First-principles data

Mo(110) slab with a p(2×1) array of O adatoms in threefold-coordinated hollows (½ monolayer), surface Mo atom (bonded to O and 10 Mo, and to F of the adsorbate; 1.2 Å below the adsorbate-free surface's top heavy atom; one of 3 alike) beside reacted ClF3 (split into Cl (on Mo) and 3 × F (on Mo)), areal coverage of 0.89 per square nanometer / r2SCAN+rVV10 (remark: other products may be lower) / bond length Mo-O 2.05 Å / shortest bond length Mo-Mo 2.50 Å / longest bond length Mo-Mo 3.26 Å / bond length Mo-F (to the adsorbate) 2.21 Å